First-principles data

| formula | space group | system | functional | E_form [eV] |
|---|---|---|---|---|
| cubic Pt3In7 | Im-3m | neutral Pt-site vacancy (V_Pt), Pt-rich | DFT-PBEsol | 1.96 |
| tetragonal LaPdBi2 | P4/nmm | neutral La-site vacancy (V_La), La-rich | r²SCAN+rVV10 | 3.90 |
| triclinic K4HfO4 | P-1 | neutral O-site vacancy (V_O), O-rich | DFT-r2SCAN | 5.72 |
| Al2SiTe | I-42d | neutral Te vacancy, Te-rich | r²SCANh | 4.12 |
| rhombohedral Pr3ErO6 | R-3 | neutral O-site vacancy (V_O), O-rich | DFT-r2SCAN | 6.68 |
| SrGa2Se4 | Cccm | neutral Ga vacancy, Ga-rich | r²SCAN+rVV10 | 4.35 |
| CaGe4O9 | C2 | neutral O vacancy, O-rich | DFT-r2SCAN | 3.56 |
| orthorhombic MgSn2O5 | Cmcm | neutral O-site vacancy (V_O), O-rich | DFT-r2SCAN | 4.02 |
| orthorhombic Cu2ZnGeS4 | - | neutral Cu-site vacancy (V_Cu), Cu-rich | DFT-r2SCAN | 0.53 |
| triclinic CuWO4 | - | neutral O-site vacancy (V_O), O-rich | r²SCAN+U | 3.68 |
| monoclinic Mg2CdTe3 | Cc | neutral Cd-site vacancy (V_Cd), Cd-rich | r²SCAN+rVV10 | 3.41 |
| MgNiO2 | R-3m | neutral Ni vacancy, Ni-rich | r²SCAN+U | 4.49 |
| Zn2GeTe4 | I-42m | neutral Te vacancy, Te-rich | r²SCAN+rVV10 | 1.81 |
| tetragonal MgCdGe2As4 | I-4 | neutral Cd-site vacancy (V_Cd), Cd-rich | r²SCAN+rVV10 | 2.32 |
| monoclinic Zn3Te2Se | Cc | neutral Zn-site vacancy (V_Zn), Zn-rich | DFT-r2SCAN | 2.79 |
| rhombohedral Bi4Rh3IrS4 | R3 | neutral S-site vacancy (V_S), S-rich | DFT-r2SCAN | 2.85 |
| monoclinic CsNdW2O8 | C2/c | neutral W-site vacancy (V_W), W-rich | DFT-r2SCAN | 13.35 |
| orthorhombic CaMg2Pt | Cmcm | neutral Mg-site vacancy (V_Mg), Mg-rich | DFT-r2SCAN | 1.43 |
| orthorhombic Rb2Zn3S4 | Ibam | neutral Zn-site vacancy (V_Zn), Zn-rich | DFT-r2SCAN | 3.46 |
| rhombohedral Li2HfWO6 | R3 | neutral O-site vacancy (V_O), O-rich | DFT-r2SCAN | 6.37 |
| tetragonal In2GeTe | I-42d | neutral Ge-site vacancy (V_Ge), Ge-rich | DFT-r2SCAN | 1.77 |
| CaO | - | neutral O-site vacancy (V_O), O-rich | DFT-r2SCAN | 7.31 |
| orthorhombic Ba2Lu2O5 | Ima2 | neutral O-site vacancy (V_O), O-rich | DFT-r2SCAN | 6.10 |
| Ca9Sn3O2 | P-3m1 | neutral Ca vacancy, Ca-rich | DFT-r2SCAN | 1.22 |